DFT results

compound  space group  functional  remark  energy of mixing from PbS and MgS in the Fm-3m structure [meV/atom]
magnesium lead sulfide (MgPb3S4)  Pm-3m, cubic  PW91  doubtful: it includes the strain energy of another functional's geometry  114.9